{"formula": "chalcopyrite CuBSe2", "xc": "HSE06", "calculated band gap E_g [eV]": 2.41}
{"formula": "CrRbF6", "sg": "No. 148", "xc": "LDA", "maximum spin magnetic moment on a single atom [μ_B]": 0.936}
{"formula": "Ag4Ge2S2Te3Se", "sg": "No. 1", "xc": "r2SCAN", "atomic volume [Å³ per atom]": 27.0}
{"formula": "AuTi3", "sg": "No. 123", "case": "+2% biaxial strain in the (001) plane", "xc": "BEEF-vdW", "lowest q = 0 optical phonon frequency ν_opt (minus sign if imaginary) [cm⁻¹]": 100.7}
{"formula": "SnGa4Sb2Te", "sg": "No. 121", "case": "at 4 GPa", "xc": "r2SCAN", "lowest q = 0 optical phonon frequency ν_opt (minus sign if imaginary) [cm⁻¹]": 46.92}
{"formula": "Ca5SrO6", "sg": "No. 12", "xc": "r2SCAN", "lattice parameter a [Å]": 5.954, "cell length b [Å]": 10.31, "c-axis lattice parameter [Å]": 5.949, "ρ [g/cm³]": 3.703, "average nearest-neighbour interatomic distance [Å]": 2.378, "cell angle beta (conventional cell) [deg]": 109.5}
{"formula": "Pd3La4O8", "sg": "No. 139", "case": "+1.6% biaxial strain in the (001) plane", "xc": "r2SCAN", "atomic volume [Å³ per atom]": 15.0}
{"formula": "GaPt2La", "sg": "No. 166", "xc": "r2SCAN+SOC", "electronic density of states near the Fermi level (within about 0.2 eV) [states/eV per atom]": 0.500, "mean carrier speed at the Fermi energy [10⁵ m/s]": 5.425}
{"formula": "RbAlSi", "sg": "P-6m2", "xc": "PET-MAD-S 1.6 (machine-learned potential)", "Voigt–Reuss–Hill shear modulus [GPa]": 25.03, "Hill-averaged Young's modulus [GPa]": 60.93, "elastic stiffness constant C11 [GPa]": 108.4, "elastic stiffness constant C12 [GPa]": 32.44, "elastic stiffness constant C13 [GPa]": 6.39, "elastic stiffness constant C33 [GPa]": 49.62}
{"formula": "Pd7Fe2", "sg": "No. 69", "xc": "EAM (force field)", "bulk modulus B_0 [GPa]": 194}
{"formula": "ZnCoZr", "sg": "No. 63", "xc": "PBEsol+DMFT", "largest local d moment surviving at long times in the paramagnet [μ_B]": 0.078, "maximum equal-time d-shell moment [μ_B]": 1.409, "quasi-particle mass in units of the bare band mass": 1.173}
{"formula": "BiAg3Se4", "sg": "No. 12", "xc": "HSE06", "ΔH_f [eV per atom]": -0.14}
{"formula": "Fe3Mn5", "sg": "No. 155", "xc": "optB88-vdW", "electronic density of states near the Fermi level (within about 0.4 eV) [states/eV per atom]": 1.684, "spin polarization near E_F [%]": 25.05, "maximum spin magnetic moment on a single atom [μ_B]": 2.214}
{"formula": "LiLaSn2O6", "sg": "R3", "xc": "r2SCAN", "total (electronic + ionic) dielectric constant": 32.9}
{"formula": "BiZn3Ca3Sb2H3", "sg": "No. 146", "xc": "PBEsol", "atomic volume [Å³ per atom]": 19.3}
{"formula": "ZnAg2", "sg": "No. 139", "case": "+2.4% biaxial strain in the (100) plane", "xc": "HSE12s", "remark": "without LO-TO splitting", "highest-frequency Γ mode without LO–TO splitting [cm⁻¹]": 151}